{"formula": "Ta2Pd3", "sg": "I4/mmm, tetragonal", "case": "(110) facet, slab thickness = 7.9 Å", "xc": "PBEsol", "density of states within about 0.2 eV of the Fermi energy [states/eV per atom]": 0.985}